First-principles data

compound & symmetry & system & functional & remark & result \\
\hline
PdNiGe & P4/nmm & Cr substituting for Ge, 1 in 8 & HSE06 & - & density of states within about 0.4 eV of the Fermi level 0.228 states/eV per atom; spin polarisation near the Fermi level 43.24 %; net spin moment of the cell 3.177 μB; largest spin moment on one atom 3.455 μB \\
Sr$_2$Zr$_3$O$_8$ & No. 12 & scandium-on-zirconium substitution ($\mathrm{Sc_{Zr}}$) (site 2 of 2), substitution level 1/6 & r²SCAN & - & net spin moment of the cell 1 μB; largest spin moment on one atom 0.180 μB \\
InGa$_3$N$_2$As$_2$ & No. 35 & neutral gallium vacancy defect ($\mathrm{Vac_{Ga}}$) (site 2 of 2), 32-atom simulation cell, with respect to the elemental phases & WC & doubtful: it includes the strain energy of another functional's geometry & formation energy 0.29 eV \\
Hf$_2$Au$_3$ & No. 129 & (100) surface, thickness t = 7.0 Å & r²SCAN & - & work function 3.99 eV \\